{"compound": "Al1 N2 Ti1", "space_group": "I4_1/amd", "system": "interstitial F (F_i) diffusion, at rest F takes a site of N and pushes that atom out, in the slowest direction, within the (001) plane", "method": "r²SCAN + harmonic transition-state theory", "remark": "not checked against measurements; most of the impurity would be trapped at vacancies, so a measured diffusivity would be lower; reaching this path from the most stable site may cost more", "log10 of the diffusivity in m²/s (100 °C)": -20.0, "log10 of the diffusivity in m²/s (400 °C)": -14.4, "log10 of the diffusivity in m²/s (800 °C)": -11.7, "activation energy of diffusion (Arrhenius slope at 400 °C) [eV]": 0.94, "log10 of the diffusion prefactor D0 in m²/s (400 °C)": -7.3}
{"compound": "tungsten (W)", "space_group": "Im-3m", "system": "interstitial S (S_i) diffusion", "method": "r²SCAN+rVV10 + harmonic transition-state theory on rescaled r²SCAN geometries and vibrations", "remark": "not checked against measurements; the barrier differs much at the rougher settings that chose the path; most of the impurity would be trapped at vacancies, so a measured diffusivity would be lower", "log10 of the diffusivity in m²/s (100 °C)": -10.0, "log10 of the diffusivity in m²/s (400 °C)": -8.7, "log10 of the diffusivity in m²/s (800 °C)": -8.1, "activation energy of diffusion (Arrhenius slope at 400 °C) [eV]": 0.21, "log10 of the diffusion prefactor D0 in m²/s (400 °C)": -7.1}
{"compound": "ruthenium (Ru)", "space_group": "P6_3/mmc", "system": "interstitial N (N_i) diffusion, least favorable direction for diffusion, contained in the (001) plane", "method": "RPBE + harmonic transition-state theory on rescaled r²SCAN geometries and vibrations", "remark": "the same calculation in r2SCAN missed its lab check on diffusivities", "log10 of the diffusivity in m²/s (100 °C)": -21.4, "log10 of the diffusivity in m²/s (400 °C)": -14.7, "log10 of the diffusivity in m²/s (800 °C)": -11.5, "activation energy of diffusion (Arrhenius slope at 400 °C) [eV]": 1.12, "log10 of the diffusion prefactor D0 in m²/s (400 °C)": -6.3}
{"compound": "copper (Cu)", "space_group": "Fm-3m", "system": "interstitial P (P_i) diffusion", "method": "PBEsol + harmonic transition-state theory on rescaled r²SCAN geometries and vibrations", "remark": "not checked against measurements; most of the impurity would be trapped at vacancies, so a measured diffusivity would be lower", "log10 of the diffusivity in m²/s (100 °C)": -15.5, "log10 of the diffusivity in m²/s (400 °C)": -11.7, "log10 of the diffusivity in m²/s (800 °C)": -10.0, "activation energy of diffusion (Arrhenius slope at 400 °C) [eV]": 0.62, "log10 of the diffusion prefactor D0 in m²/s (400 °C)": -7.0}
{"compound": "rhodium aluminide (RhAl)", "space_group": "Pm-3m", "system": "interstitial Cl (Cl_i) diffusion", "method": "r²SCAN + harmonic transition-state theory", "remark": "not checked against measurements; the small cell strains the interstitial, raising its energy; the small cell strains the saddle, raising its energy; most of the impurity would be trapped at vacancies, so a measured diffusivity would be lower", "log10 of the diffusivity in m²/s (100 °C)": -12.3, "log10 of the diffusivity in m²/s (400 °C)": -9.9, "log10 of the diffusivity in m²/s (800 °C)": -8.8, "activation energy of diffusion (Arrhenius slope at 400 °C) [eV]": 0.40, "log10 of the diffusion prefactor D0 in m²/s (400 °C)": -6.9}
{"compound": "molybdenum monocarbide (MoC)", "space_group": "P-6m2", "system": "interstitial H (H_i) diffusion, without tunneling correction, fastest diffusion direction [001]", "method": "PBEsol + harmonic transition-state theory on rescaled r²SCAN geometries and vibrations", "remark": "not checked against measurements; the barrier along one axis is at rougher settings; one hop wasn't confirmed by a DFT saddle, so a barrier may be higher", "log10 of the diffusivity in m²/s (100 °C)": -9.1, "log10 of the diffusivity in m²/s (400 °C)": -7.6, "log10 of the diffusivity in m²/s (800 °C)": -6.9, "activation energy of diffusion (Arrhenius slope at 400 °C) [eV]": 0.26, "log10 of the diffusion prefactor D0 in m²/s (400 °C)": -5.7}
{"compound": "niobium trialuminide (NbAl3)", "space_group": "I4/mmm", "system": "interstitial F (F_i) diffusion, along [001], the slowest diffusion direction", "method": "PBEsol + harmonic transition-state theory on rescaled r²SCAN geometries and vibrations", "remark": "not checked against measurements; a lower path may have been missed; the barrier differs much at the rougher settings that chose the path", "log10 of the diffusivity in m²/s (100 °C)": -20.0, "log10 of the diffusivity in m²/s (400 °C)": -13.9, "log10 of the diffusivity in m²/s (800 °C)": -11.1, "activation energy of diffusion (Arrhenius slope at 400 °C) [eV]": 1.01, "log10 of the diffusion prefactor D0 in m²/s (400 °C)": -6.4}
{"compound": "Co", "space_group": "P63/mmc", "system": "N migration by the interstitial mechanism, ferromagnetic, in the slowest direction, along [001]", "method": "r²SCAN + harmonic transition-state theory on rescaled RPBE geometries and vibrations", "remark": "the same calculation in RPBE missed its lab check on diffusivities; this functional tends to overestimate metals' moments", "log10 of the diffusivity in m²/s (100 °C)": -27.3, "log10 of the diffusivity in m²/s (400 °C)": -18.1, "log10 of the diffusivity in m²/s (800 °C)": -13.9, "activation energy of diffusion (Arrhenius slope at 400 °C) [eV]": 1.53, "log10 of the diffusion prefactor D0 in m²/s (400 °C)": -6.7}
{"compound": "single C atom inserted into amorphous W2N", "system": "averaged over cells, tunneling neglected", "method": "RPBE + harmonic transition-state theory on rescaled r²SCAN geometries and vibrations", "remark": "not checked against measurements; the glass itself settled at a site, which makes this unsure; for H in metallic glasses such barriers are mostly above the measured ones; a learned potential made the glass; may be off by several orders of magnitude", "log10 of the diffusivity in m²/s (25 °C)": -51.3, "log10 of the diffusivity in m²/s (100 °C)": -42.3, "log10 of the diffusivity in m²/s (400 °C)": -26.4}
{"compound": "titanium disilicide (TiSi2)", "space_group": "Fddd", "system": "interstitial Cl (Cl_i) diffusion, between jumps Cl replaces a lattice Si and forces it out, transport along [001], where it is fastest, lattice parameters a, b, c in increasing order", "method": "r²SCAN+rVV10 + harmonic transition-state theory on rescaled r²SCAN geometries and vibrations", "remark": "not checked against measurements; most of the impurity would be trapped at vacancies, so a measured diffusivity would be lower", "log10 of the diffusivity in m²/s (100 °C)": -24.1, "log10 of the diffusivity in m²/s (400 °C)": -16.5, "log10 of the diffusivity in m²/s (800 °C)": -13.1, "activation energy of diffusion (Arrhenius slope at 400 °C) [eV]": 1.25, "log10 of the diffusion prefactor D0 in m²/s (400 °C)": -7.2}
{"compound": "single H atom inserted into amorphous Ta2N", "system": "averaged over cells, tunneling neglected", "method": "PBEsol + harmonic transition-state theory on rescaled r²SCAN geometries and vibrations", "remark": "not checked against measurements; for H in metallic glasses such barriers are mostly above the measured ones; a learned potential made the glass; may be off by several orders of magnitude", "log10 of the diffusivity in m²/s (25 °C)": -19.8, "log10 of the diffusivity in m²/s (100 °C)": -17.1, "log10 of the diffusivity in m²/s (400 °C)": -12.3}
{"compound": "dititanium nitride (Ti2N)", "space_group": "P4_2/mnm", "system": "interstitial O (O_i) diffusion, parallel to [001], where diffusion is fastest", "method": "r²SCAN+rVV10 + harmonic transition-state theory on rescaled r²SCAN geometries and vibrations", "remark": "not checked against measurements; one saddle of the network is mostly a move of host atoms, with an assumed prefactor", "log10 of the diffusivity in m²/s (100 °C)": -13.9, "log10 of the diffusivity in m²/s (400 °C)": -10.7, "log10 of the diffusivity in m²/s (800 °C)": -9.3, "activation energy of diffusion (Arrhenius slope at 400 °C) [eV]": 0.52, "log10 of the diffusion prefactor D0 in m²/s (400 °C)": -6.8}
{"compound": "titanium nitride (TiN)", "space_group": "Fm-3m", "system": "interstitial He (He_i) diffusion", "method": "r²SCAN+rVV10 + harmonic transition-state theory on rescaled r²SCAN geometries and vibrations", "remark": "not checked against measurements; most of the impurity would be trapped at vacancies, so a measured diffusivity would be lower", "log10 of the diffusivity in m²/s (100 °C)": -17.5, "log10 of the diffusivity in m²/s (400 °C)": -12.4, "log10 of the diffusivity in m²/s (800 °C)": -10.1, "activation energy of diffusion (Arrhenius slope at 400 °C) [eV]": 0.84, "log10 of the diffusion prefactor D0 in m²/s (400 °C)": -6.1}
{"compound": "nickel monoaluminide (NiAl)", "space_group": "Pm-3m", "system": "interstitial O (O_i) diffusion", "method": "r²SCAN+rVV10 + harmonic transition-state theory on rescaled r²SCAN geometries and vibrations", "remark": "not checked against measurements; rough, as the barrier is comparable to kT; most of the impurity would be trapped at vacancies, so a measured diffusivity would be lower", "log10 of the diffusivity in m²/s (100 °C)": -8.4, "log10 of the diffusivity in m²/s (400 °C)": -8.3, "log10 of the diffusivity in m²/s (800 °C)": -8.3, "activation energy of diffusion (Arrhenius slope at 400 °C) [eV]": 0.01, "log10 of the diffusion prefactor D0 in m²/s (400 °C)": -8.2}
{"compound": "an extra O atom in amorphous Ru70Ta30", "system": "mean over cells, no tunneling", "method": "PBEsol + harmonic transition-state theory on rescaled r²SCAN geometries and vibrations", "remark": "not checked against measurements; a most stable site has a host atom moved to another place, and a lower one may have been missed; for H in metallic glasses such barriers are mostly above the measured ones; a learned potential made the glass; may be off by several orders of magnitude", "log10 of the diffusivity in m²/s (25 °C)": -39.4, "log10 of the diffusivity in m²/s (100 °C)": -32.8, "log10 of the diffusivity in m²/s (400 °C)": -21.2}
{"compound": "purple plague (AuAl2)", "space_group": "Fm-3m", "system": "interstitial N (N_i) diffusion", "method": "r²SCAN + harmonic transition-state theory", "remark": "not checked against measurements", "log10 of the diffusivity in m²/s (100 °C)": -12.1, "log10 of the diffusivity in m²/s (400 °C)": -9.8, "log10 of the diffusivity in m²/s (800 °C)": -8.8, "activation energy of diffusion (Arrhenius slope at 400 °C) [eV]": 0.37, "log10 of the diffusion prefactor D0 in m²/s (400 °C)": -7.0}
{"compound": "gold (Au)", "space_group": "Fm-3m", "system": "interstitial O (O_i) diffusion", "method": "RPBE + harmonic transition-state theory on rescaled r²SCAN geometries and vibrations", "remark": "the same calculation in r2SCAN missed its lab check on diffusivities; most of the impurity would be trapped at vacancies, so a measured diffusivity would be lower", "log10 of the diffusivity in m²/s (100 °C)": -13.2, "log10 of the diffusivity in m²/s (400 °C)": -10.1, "log10 of the diffusivity in m²/s (800 °C)": -8.7, "activation energy of diffusion (Arrhenius slope at 400 °C) [eV]": 0.51, "log10 of the diffusion prefactor D0 in m²/s (400 °C)": -6.3}
{"compound": "Ni3Al", "space_group": "Pm-3m", "system": "F migration by the interstitial mechanism", "method": "r²SCAN+rVV10 + harmonic transition-state theory on rescaled r²SCAN geometries and vibrations", "remark": "not checked against measurements; run without spin, though r2SCAN would give the crystal moments; most of the impurity would be trapped at vacancies, so a measured diffusivity would be lower", "log10 of the diffusivity in m²/s (100 °C)": -12.9, "log10 of the diffusivity in m²/s (400 °C)": -10.1, "log10 of the diffusivity in m²/s (800 °C)": -8.8, "activation energy of diffusion (Arrhenius slope at 400 °C) [eV]": 0.47, "log10 of the diffusion prefactor D0 in m²/s (400 °C)": -6.5}
{"compound": "cobalt aluminide (CoAl)", "space_group": "Pm-3m", "system": "interstitial C (C_i) diffusion", "method": "RPBE + harmonic transition-state theory on rescaled r²SCAN geometries and vibrations", "remark": "not checked against measurements; run without spin, though r2SCAN would give the crystal moments", "log10 of the diffusivity in m²/s (100 °C)": -14.6, "log10 of the diffusivity in m²/s (400 °C)": -11.0, "log10 of the diffusivity in m²/s (800 °C)": -9.3, "activation energy of diffusion (Arrhenius slope at 400 °C) [eV]": 0.61, "log10 of the diffusion prefactor D0 in m²/s (400 °C)": -6.4}
{"compound": "OsAl", "space_group": "Pm-3m", "system": "F migration by the interstitial mechanism", "method": "r²SCAN + harmonic transition-state theory", "remark": "not checked against measurements; most of the impurity would be trapped at vacancies, so a measured diffusivity would be lower", "log10 of the diffusivity in m²/s (100 °C)": -13.1, "log10 of the diffusivity in m²/s (400 °C)": -10.4, "log10 of the diffusivity in m²/s (800 °C)": -9.2, "activation energy of diffusion (Arrhenius slope at 400 °C) [eV]": 0.44, "log10 of the diffusion prefactor D0 in m²/s (400 °C)": -7.1}
{"compound": "Ta2N", "space_group": "P-31m", "system": "Cl migration by the interstitial mechanism, at rest Cl takes a site of N and pushes that atom out, in the fastest direction, within the (001) plane", "method": "r²SCAN + harmonic transition-state theory", "remark": "not checked against measurements; the lowest interstitial has a host atom off its site, which may take a high barrier to reach; the small cell strains the saddle, raising its energy; most of the impurity would be trapped at vacancies, so a measured diffusivity would be lower; reaching this path from the most stable site may cost more", "log10 of the diffusivity in m²/s (100 °C)": -14.4, "log10 of the diffusivity in m²/s (400 °C)": -11.1, "log10 of the diffusivity in m²/s (800 °C)": -9.5, "activation energy of diffusion (Arrhenius slope at 400 °C) [eV]": 0.55, "log10 of the diffusion prefactor D0 in m²/s (400 °C)": -7.0}
{"compound": "pentatitanium trisilicide (Ti5Si3)", "space_group": "P6_3/mcm", "system": "interstitial O (O_i) diffusion, parallel to [001], where diffusion is fastest", "method": "r²SCAN + harmonic transition-state theory", "remark": "not checked against measurements", "log10 of the diffusivity in m²/s (100 °C)": -41.4, "log10 of the diffusivity in m²/s (400 °C)": -25.8, "log10 of the diffusivity in m²/s (800 °C)": -18.6, "activation energy of diffusion (Arrhenius slope at 400 °C) [eV]": 2.59, "log10 of the diffusion prefactor D0 in m²/s (400 °C)": -6.5}
{"compound": "an extra H atom in amorphous Ti37Al27C36", "system": "mean over cells, no tunneling", "method": "RPBE + harmonic transition-state theory on rescaled r²SCAN geometries and vibrations", "remark": "not checked against measurements; for H in metallic glasses such barriers are mostly above the measured ones; a learned potential made the glass; may be off by several orders of magnitude", "log10 of the diffusivity in m²/s (25 °C)": -21.7, "log10 of the diffusivity in m²/s (100 °C)": -18.7, "log10 of the diffusivity in m²/s (400 °C)": -13.1}
{"compound": "Al", "space_group": "Fm-3m", "system": "N migration by the interstitial mechanism", "method": "r²SCAN+rVV10 + harmonic transition-state theory on rescaled r²SCAN geometries and vibrations", "remark": "the same calculation in r2SCAN missed its lab check on diffusivities", "log10 of the diffusivity in m²/s (100 °C)": -20.0, "log10 of the diffusivity in m²/s (400 °C)": -13.7, "log10 of the diffusivity in m²/s (800 °C)": -10.8, "activation energy of diffusion (Arrhenius slope at 400 °C) [eV]": 1.05, "log10 of the diffusion prefactor D0 in m²/s (400 °C)": -5.8}